Simulation summary

crystal, symmetry, system, theory, remark, result
Ni(tmeda) adsorbed on Si-terminated NiSi2(111), -, tmeda: tetramethylethylenediamine, r²SCAN+rVV10//rev-vdW-DF2, the same calculation in rev-vdW-DF2 missed its lab check, "formation energy relative to Ni(s), CH₄(g), NH₃(g) and H₂(g) 4.38 eV"
the reaction HI* → H* + I* on Si-terminated MnP-type RhSi(011) (axes b < a < c), -, -, r²SCAN+rVV10//rev-vdW-DF2, not checked against measurements, Δ_rE for separately adsorbed species -1.37 eV
Ir(111)-(2×2) with 0.25 ML of O in fcc sites, -, "C atom (bonded to O and 2 C, and to O of the surface) of intact adsorbed hexafluoroacetylacetone (enol), 0.98 nm⁻² coverage", RPBE ΔSCF on r²SCAN+rVV10 geometries, not checked against measurements; a bond of the surface opens, "core-level C 1s binding-energy shift (relative to C bonded to O and 2 C in gaseous Hhfac, 1.31, 1.36 and 1.52 Å from its heavy neighbours, after adding the adsorbate-free surface's work function) -1.09 eV"
hydroxylated m-ZrO₂(-111) slab carrying 4.5 bridging OH per nm², -, "reaction O-H* + Ru(EtCp)2 → O-Ru(EtCp)* + EtCpH (Ru(EtCp)2 = bis(ethylcyclopentadienyl)ruthenium) at a full inhibitor layer of aniline (bound by aniline + OH* → C6H6N* + H2O; 2.3 per nm²), lateral cell area: 1.33 nm²", rev-vdW-DF2//r²SCAN+rVV10, "not checked against measurements; from a constrained structure, not a true saddle", "TS energy relative to separated reactants 1.09 eV; activation barrier from the adsorbed state 1.95 eV; inhibitor-induced shift in transition-state energy (inhibited minus uninhibited surface, each at its best site) 0.20 eV"
β-Ga2O3, C2/m, "Ge on Ga's site next to a vacancy of Ga, in its lowest form at each charge", DD-r²SCAN, not checked against measurements, relaxation volume of the defect with charge 0 -6.4 Å3
gas-phase protolysis Ir(MeCp)(cod) + HI → Ir(cod)I + MeCpH, -, "MeCpH: 1-methylcyclopentadiene, cod: 1,5-cyclooctadiene", r²SCAN-D4//ωB97X-D3(BJ), the same calculation in ωB97M-V missed its lab check on activation energies; the saddle lies below the separated products, enthalpy of the singlet transition state relative to the separated reactants at 298 K 44.3 kJ mol⁻¹
gaseous V(SH)3, -, name: tris(sulfanyl)vanadium, ωB97M-V//ωB97X-D3(BJ), not checked against measurements; spin-contaminated, VIE 8.86 eV
AlH₂(N(CH₃)₂)* → AlH₂* + N(CH₃)₂* on the Al-terminated Al₃Ti(110) surface, -, -, rev-vdW-DF2, this method missed its lab check, E_a from the adsorbed reactant 0.87 eV; energy of the activated complex relative to the reactant in the gas phase -1.39 eV
Ti₂N, P4₂/mnm, "carbon hopping between interstitial positions, stable configuration: substitutional C on the N sublattice plus the ejected N atom", r²SCAN, "not checked against measurements; the lowest interstitial has a host atom off its site, which may take a high barrier to reach; in the undisturbed crystal it would dissolve less, bind to vacancies much more strongly and perhaps move faster; reaching this path from the most stable site may cost more", "3D migration energy barrier E_m without zero-point correction 2.89 eV; E_m (3D diffusion, with ZPE) 2.86 eV"
OH-terminated α-cristobalite SiO₂(101) with 4.9 OH nm⁻² as single silanols, -, "reaction O-AlMe2* + OH → O-AlMe(CH2)* + H2O (hydrogen abstraction by a radical; following O-H* + AlMe3 → O-AlMe2* + CH4; the grafted Al is bonded to one O and one OH of the surface), periodic cell with a 1.63 nm² cross section", RPBE//r²SCAN+rVV10, not checked against measurements; no saddle was found, overall energy barrier including desorption (largest rise from any state to a subsequent one) 0.01 eV
wurtzite Al₀.₆₇Sc₀.₃₃N carrying Ti on the cation sublattice at 2.08% site occupancy and C on the anion sublattice at 2.08% site occupancy, -, "relaxed lattice parameters and positions (zero stress), one Al₃₁Sc₁₆TiCN₄₇ SQS, no configurational averaging", PBEsol, the same calculation in r2SCAN+rVV10 missed its lab check, electronic dielectric constant in the basal plane 5.57; optical dielectric constant along the c-axis 5.89
non-crystalline In–Ga–Zn oxide with [In]:[Ga]:[Zn] = 1:2:1, -, "Ga atom (bonded to 4 O at 1.84 to 1.89 Å), no defects, quench #4", LAK on r²SCAN geometries, such values missed their lab check; a learned potential made the glass, ⁷¹Ga quadrupole coupling C_Q (eQV_zz/h) -16.7 MHz
an extra Zn atom in amorphous Al2O3, -, "charge +1, Fermi level at mid-gap, mean over cells' lowest sites", HSE06 on r²SCAN geometries, not checked against measurements; a learned potential made the glass, solution energy referenced to the isolated Zn atom 0.23 eV
a-InGaZnO (In:Ga:Zn = 1:4:1) with one O atom replaced by N, -, "O site, first coordination shell in the undefected structure: 2 Ga (1.81, 1.87 Å) + 1 Zn (1.94 Å)", HSE06, "a learned potential made the glass; not checked against measurements, and a related check on crystals missed; one site in one model", "O vacancy filling energy relative to ½N₂ (q = 0 empty, q = -1 filled, E_F at the CBM, negative if exothermic) -0.03 eV; O vacancy filling energy relative to ½N₂ (q = +2 empty, q = -1 filled, E_F at the CBM, negative if exothermic) -0.61 eV"
perovskite polymorph of CaTiO₃, -, "(110) film coherently strained by 0% in plane, P-1, pseudocubic frame with a ≤ b, monodomain at 0 K and fixed strain", LDA, the same calculation in r2SCAN+rVV10 missed its lab check; functionals disagree over twofold along one direction; r2SCAN+rVV10 overestimates undoped CaTiO3's permittivity, isotropic average of the static dielectric tensor 185; static dielectric constant ε_s normal to the film plane 187; a-axis static dielectric constant 163; static permittivity ε_b 210; c-axis static dielectric constant 181
reaction ICN(g) + e⁻ → N⁺(g) + CI⁻(g) + e⁻, -, parent molecule: cyanogen iodide, CCSD(T)//ωB97X-D3(BJ), not checked against measurements, thermodynamic threshold energy at 0 K 20.96 eV
Ta, Im-3m, substitutional tungsten (WTa), RPBE on r²SCAN geometries, not checked against measurements, solution energy of W relative to bulk W -0.17 eV
bare W(110), -, "reaction [C2H3O2]* + Mo(NMe2)4 → NMe2* + [C2H3O2]Mo(NMe2)3* (Mo(NMe2)4 = tetrakis(dimethylamido)molybdenum) at a full inhibitor layer of acetic acid (bound by AcOH → C2H3O2* + ½ H2; 7.4 per nm²), 1.48 nm² cell, gas at 10 Pa", transition-state theory on optB88-vdW//r²SCAN+rVV10, "not checked against measurements; from a constrained structure, not a true saddle; the final products' energy is unknown; with estimated vibrations", "log10(r_net / s⁻¹) per site at 150 °C, competing reactions neglected -96.1; log10(r_net / s⁻¹) per site at 250 °C, competing reactions neglected -78.9; log10(r_net / s⁻¹) per site at 350 °C, competing reactions neglected -67.2"
appearance of F⁺ from gaseous IrF₃(OH) under electron impact (co-products: IrF₂(OH) + 2 e⁻), -, -, r²SCAN-D4//ωB97X-D3(BJ), not checked against measurements, thermodynamic threshold energy at 0 K 21.67 eV
B adatom on a freestanding 2H-MoS₂ monolayer, -, -, r²SCAN+rVV10, the same atoms are lower as another defect; not checked against measurements, E_f (q = 0) vs. α-B 3.47 eV
non-crystalline In–Ga–Zn oxide with [In]:[Ga]:[Zn] = 1:1:2, -, "O atom (bonded to 2 In and 1 Ga; 3.43 Å from the defect) at an O vacancy (charge +2; the missing O was bonded to 1 In, 1 Ga and 2 Zn; nearest metals Zn at 1.7 Å, In at 2.3 Å, Ga at 2.5 Å, Zn at 3.1 Å and Zn at 3.3 Å)", r²SCAN, "not checked against measurements; a learned potential made the glass; includes a lasting rearrangement of the glass; without the cell's charged background, about 0.2 eV higher per unit of positive charge; with the core hole its sign may differ", "O 1s binding energy shift in the initial-state approximation, relative to the O mean in the pristine film 0.67 eV; initial-state ΔBE(O 1s) vs. the same atom without the defect 0.13 eV"
gas-phase reaction WO2HCl → WO2 + HCl, -, -, r²SCAN-D4//PBE0-D3(BJ), not checked against measurements, "heat of reaction at 298 K (ΔH, negative if exothermic) 383.3 kJ mol⁻¹"
gas-phase dissociative ionization e⁻ + TaCl3(OtBu) → TaCl3⁺ + OtBu + 2 e⁻, -, -, ωB97M-V//ωB97X-D3(BJ), not checked against measurements, thermodynamic threshold energy at 0 K 12.31 eV
w-AlN:Lu with Lu at 16.7% of cation sites, -, "(0001) film, ε_xx = ε_yy = +3%, single SQS cell (Al₄₀Lu₈N₄₈)", r²SCAN, the same calculation in r2SCAN+rVV10 missed its lab check, k_t² 20.5 %
YSi, Cmcm, "Si lattice sites left vacant at random, Si-site fraction 12%, overall site fraction 6.2/100", PBEsol, "run without spin, though such a defect may be magnetic", N(E_F) 0.69 states/(eV atom)
third transition state for Si–O bond cleavage in Si(OH)F₂-OSiH₃ (SiO₂ cluster model) by H₂SO₄ in water, -, "3 further explicit waters, etchant at 1 mol/L, its parts already together, associative path; at this point: Si-O breaks", ωB97M-V/SMD//B3LYP-D4, -, WBI(Si–O_leaving) 0.20; intrinsic atomic orbital partial charge on the central silicon atom 2.02 e; IAO charge on the leaving O -0.86 e
the gas-phase reaction Si(NMe2)3(hfac) → Si(NMe2)3 + hfac, -, hfac: hexafluoroacetylacetonato, PBE0-D3(BJ), -, "r_min(Si–O), leaving ligand, reactant 1.706 Å; maximum Si-O distance to the leaving ligand in the reactant 3.446 Å; sum of Wiberg-Mayer bond orders to the leaving ligand 0.59; relaxed force constant of the bond that breaks 294 N/m; total Bader charge of the departing ligand in the reactant complex -0.89 e; vertical electronic dissociation energy (unrelaxed fragments) 506 kJ mol⁻¹"
low-density a-InGaZnO₄ (ρ = 5.53 g/cm³), -, "Zn atom (with a share of the trapped electrons; neighbours O at 1.96, 2.09 and 2.34 Å; nearest metal Zn at 2.49 Å; 2.47 Å from the defect) at interstitial H (charge -1; as a hydroxyl; nearest metals Ga at 2.4 Å, Zn at 2.5 Å, Zn at 2.5 Å, Zn at 2.9 Å and Ga at 3.1 Å)", HSE06 on r²SCAN geometries, "such values missed their lab check; a learned potential made the glass; it may ionize in a larger cell; metals trap two of the electrons, and in HSE06 such forms are almost never as stable as charge +1; includes a lasting rearrangement of the glass; the sign means little, as η is near 1", C_Q(⁶⁷Zn) -31.6 MHz; asymmetry η_Q of the quadrupole coupling tensor 0.98
cobalt interstitial in amorphous SiOCN with 11% hydrogen, -, "charge state +1, E_F at midgap, averaged over the lowest-energy site of each cell", r²SCAN, not checked against measurements; the glass is a bond-switching model, solution energy referenced to bulk Co 2.59 eV; solution energy referenced to the isolated Co atom -2.04 eV
amorphous Al2O3 on amorphous SiO2, -, O atom (bonded to 3 Al at 1.76 to 1.92 Å; 2.5 Å from the defect's centre; 3.7 Å into the amorphous Al2O3 from the interface) at interstitial H (charge -1; 5.4 Å into the amorphous Al2O3 from the interface) in a stack, r²SCAN ΔSCF on HSE06 geometries, atoms' shifts narrowly missed their lab check; one small model of the interface; includes a wider rearrangement of the stack; atoms move off their sites, ΔE_B(O 1s) referenced to the average line position inside the a-Al₂O₃ layer without the defect -0.85 eV
B adsorbed on Ni/Si-terminated NiSi(111), -, "axes b < a < c, 1.3 B atoms/nm², most stable site", rev-vdW-DF2, -, B height above the topmost atoms of the clean surface -0.14 Å; r(B–nearest Si) 2.04 Å; r(B–nearest Ni) 2.09 Å; QTAIM charge of B -0.90 e
Hf substituting for Se in free-standing monolayer 1T-HfSe₂, -, -, dielectric-dependent range-separated hybrid r²SCAN, such values missed their lab check, transition level ε(+2/+1) measured from the VBM 0.94 eV; transition level ε(+2/+1) measured down from the CBM 1.11 eV; (+2/+1) transition level referenced to vacuum -5.55 eV; transition level ε(−1/−2) measured from the VBM 2.10 eV; transition level ε(−1/−2) measured down from the CBM -0.04 eV; (-1/-2) transition level referenced to vacuum -4.40 eV